Calculated properties

1. triclinic ordered Hf₀.₈₇₅Ti₀.₁₂₅O₂ [P1]: Boltzmann equation in the hybrid HSE06 HSE06 BTE fraction of phonon thermal conductivity arising from intermode tunneling at 300 K 18.30 %, HSE06 anisotropy ratio (max/min) of the lattice thermal conductivity at 300 K 1.4, κL along the lowest-κL direction (HSE06, 300 K) 2.98 W/m-K, mean relative phonon linewidth at 300 K (HSE06) 2.5 %, average lattice thermal conductivity at 300 K from the Boltzmann transport equation (HSE06) 3.51 W/m-K
2. CuRhO2 [P63/mmc]: Boltzmann equation in the hybrid HSE06 HSE06 BTE fraction of phonon thermal conductivity arising from intermode tunneling at 300 K 1.29 %, ratio of κL along the most conductive direction to that along the least conductive at 300 K (Boltzmann transport, HSE06) 1.22, lowest directional lattice thermal conductivity at 300 K from the Boltzmann transport equation with HSE06 90.00 W/m-K, mean relative phonon linewidth at 300 K (BTE, HSE06) 0.37 %, average lattice thermal conductivity at 300 K (HSE06) 103.4 W/m-K
3. hexagonal Li₂CuSb [P6₃/mmc]: Boltzmann equation in the hybrid HSE06 HSE06 BTE fraction of phonon thermal conductivity arising from intermode tunneling at 300 K 2.80 %, mean relative phonon linewidth at 300 K (HSE06) 3.9 %
4. orthorhombic ScHO [Pnma]: Boltzmann equation in the hybrid HSE06 HSE06 BTE fraction of phonon thermal conductivity arising from intermode tunneling at 300 K 3.76 %, ratio of κL along the most conductive direction to that along the least conductive at 300 K (Boltzmann transport, HSE06) 1.15, lowest directional lattice thermal conductivity at 300 K from the Boltzmann transport equation with HSE06 8.57 W/m-K, mean relative phonon linewidth at 300 K (BTE, HSE06) 2.57 %, average lattice thermal conductivity at 300 K (HSE06) 9.3 W/m-K
5. monoclinic CuGeSiP₃ [Cm]: Boltzmann equation in the hybrid HSE06 HSE06 BTE fraction of phonon thermal conductivity arising from intermode tunneling at 300 K 0.00 %, HSE06 anisotropy ratio (max/min) of the lattice thermal conductivity at 300 K 1.6, κL along the lowest-κL direction (HSE06, 300 K) 20.72 W/m-K, mean relative phonon linewidth at 300 K (HSE06) 0.8 %, average lattice thermal conductivity at 300 K from the Boltzmann transport equation (HSE06) 26.08 W/m-K
6. CaSiTeO6 [P-6c2]: Boltzmann equation in the hybrid HSE06 HSE06 BTE fraction of phonon thermal conductivity arising from intermode tunneling at 300 K 1.35 %, ratio of κL along the most conductive direction to that along the least conductive at 300 K (Boltzmann transport, HSE06) 3.00, lowest directional lattice thermal conductivity at 300 K from the Boltzmann transport equation with HSE06 7.30 W/m-K, mean relative phonon linewidth at 300 K (BTE, HSE06) 0.85 %, average lattice thermal conductivity at 300 K (HSE06) 17.0 W/m-K
7. orthorhombic Tl₂VO₃ [Pnma]: Boltzmann equation in the hybrid HSE06 HSE06 BTE fraction of phonon thermal conductivity arising from intermode tunneling at 300 K 31.88 %, mean relative phonon linewidth at 300 K (BTE, HSE06) 6.60 %
8. columbite calcium metaniobate: Boltzmann equation in the hybrid HSE06 HSE06 BTE fraction of phonon thermal conductivity arising from intermode tunneling at 300 K 15.31 %, ratio of κL along the most conductive direction to that along the least conductive at 300 K (Boltzmann transport, HSE06) 1.95, lowest directional lattice thermal conductivity at 300 K from the Boltzmann transport equation with HSE06 2.86 W/m-K, mean relative phonon linewidth at 300 K (HSE06) 2.1 %, average lattice thermal conductivity at 300 K from the Boltzmann transport equation (HSE06) 3.79 W/m-K